Simulation summary

According to r2SCAN, RuSi (space group Pm-3m, #221) (under equibiaxial tensile strain in the (111) plane, relaxed along the normal) (remark: past the first instability in r2SCAN) has a bond distance r_Ru–Si (bond with the largest elongation, ε_biaxial = 6%) of 2.646 Å, a bond distance r_Ru–Si (bond with the largest elongation, ε_biaxial = 8%) of 2.689 Å, a bond distance r_Ru–Si (bond with the largest elongation, ε_biaxial = 10%) of 2.733 Å, a bond distance r_Ru–Si (bond with the largest elongation, ε_biaxial = 12%) of 2.777 Å, a bond distance r_Ru–Si (bond with the largest elongation, ε_biaxial = 14%) of 2.822 Å and a bond distance r_Ru–Si (bond with the largest elongation, ε_biaxial = 16%) of 2.867 Å.